Computed values

Calculations on a neutral Fe vacancy in CsFeS2 (Imm2) (calculated in a cell of 32 atoms) with r2SCAN+rVV10 yield a total spin moment ms of the cell of 2 μ_B and a largest single-site spin moment (m_max) of 3.269 μ_B.
With PBE, we obtain for an Al-for-Si substitution in β-Si3N4 (P63/m) (1-in-12 replacement) (remark: doubtful) a total spin moment ms of the cell of 0.373 μ_B and a largest single-site spin moment (m_max) of 0.187 μ_B.
With rev-vdW-DF2, we obtain for WMo3 (C2/m) a calculated E_gap of 0.0 eV.
With PBEsol, we obtain for the (100) face of RuCuAg (I4mm) (thickness t = 6.6 Å) a nearest-neighbor distance averaged over all atoms of 2.475 Å, a film thickness t from the outermost nuclear positions of 5.848 Å and a shortest interatomic distance of 2.241 Å.